Computed values

DFT-HSE06 predicts that a neutral H interstitial in CaScPt2Al (I-4m2) (25-atom cell) has an electronic density of states near the Fermi level (within about 0.4 eV) of 0.405 states/eV per atom.
DFT-PBEsol predicts that neutral Sr on the Pd site (Sr_Pd) (7-fold site) in Sr-Pd-Au compound Sr3Pd8Au (C2/m) (36-atom supercell) has an electronic density of states near the Fermi level (within about 0.4 eV) of 0.539 states/eV per atom.
DFT (LDA) predicts that a Ga dopant on an Al site (Ga_Al) in γ-titanium aluminide (P4/mmm) (1 out of 16) has an electronic density of states near the Fermi level (within about 0.4 eV) of 0.889 states/eV per atom.
EV93 predicts that the Tl2SeCl2Br4 (101) surface (I4/m) (11.6 Å thick film) has an electron affinity of 4.11 eV.
rVV10 gives a 2D form of CuAsF5 (C2/c) (2-layer-thick film) (remark: not the ground state) an electron affinity of 7.62 eV.
DFT-HSE06 predicts that Y8C4Bi (C2/m) has a calculated energy gap of 0.00 eV.
DFT-PBEsol predicts that the (11-20) facet of Fe-Pt-Pd-Ni compound FePtPdNi (R3m) (6.7 Å thick film) has a specific surface energy of 2.21 J m⁻².
SOGGA11 gives HfZrMn2Rh2Ge2 (P-4m2) (remark: doubtful: it includes the strain energy of another functional's geometry) an enthalpy of mixing ΔH_mix from the F-43m end members ZrMnRhGe and HfMnRhGe of -0.667 meV atom⁻¹.
DFT-r2SCAN predicts that the Cs-Cu-Bi compound Cs5CuBi2 (R-3m) has a volume per atom of 46.9 Å^3/atom.
HISS gives the (10-10) facet of Gd-Pd-Tl compound GdPdTl (P-62m) (13.3 Å thick film) a work function of 3.39 eV.
DFT-PBEsol predicts that the (110) facet of Zr2Ti2CrN5 (zirconium titanium chromium nitride) (I4mm) (4.4 Å thick film) (remark: not the ground state) has a work function of 2.69 eV.
DFT-r2SCAN predicts that Fe5SbAs3 (Imm2) has a mean nearest-neighbour (NN) distance of arsenic for a coordination number of 7 of 2.585 Å.
DFT-HSE06 gives neutral N at an interstitial site (N_i) in Sc-Hf-Ir compound Sc2HfIr9 (P4/mmm) (24-atom supercell) an electronic density of states near the Fermi level (within about 0.4 eV) of 0.492 states/eV per atom.
PBEsol+DMFT gives a Pt dopant on a Pd site (Pt_Pd) (next to 4 Mg and 8 Pd) in Mg-Co-Pd compound MgCoPd6 (P4/mmm) (1 out of 24) a largest lasting magnetic moment of any d shell in the paramagnetic regime of 1.851 μB and a largest equal-time local magnetic moment of any d shell of 1.969 μB.
HSEsol+SOC gives aluminum diboride (P6/mmm) an electronic density of states near the Fermi level (within about 0.4 eV) of 0.110 states/eV per atom.
DFT-r2SCAN predicts that the (001) facet of Y-Fe-Sn compound YFe4Sn6 (I-42m) (14.1 Å thick film) has an electronic density of states near the Fermi level (within about 0.2 eV) of 0.511 states/eV per atom, a spin polarisation of the electronic states near the Fermi level of -27.54 % and a maximum local spin moment of 2.798 μB.